First-principles data

PET-OMat-S+D3(BJ) (machine-learned potential) gives ordered Ba0.5Sr0.5HfO3 in P4/mmm (ε_biax = -1% in the (001) plane) a V/N of 14.0 Å³/atom. PET-OMat-S (machine-learned potential) gives Ba2HfTe4 in I4/mmm a V/N of 38.9 Å³/atom. MACE-MPA-0 (machine-learned potential) predicts that ZnNb2Se6 in P4_2/mnm (at 2 GPa) has a V/N of 23.1 Å³/atom. PBE+D3(BJ) gives InAlSb2 in Amm2 (remark: doubtful: it relaxed to a cell whose proportions differ from the given one's by over 8%) a V/N of 25.4 Å³/atom.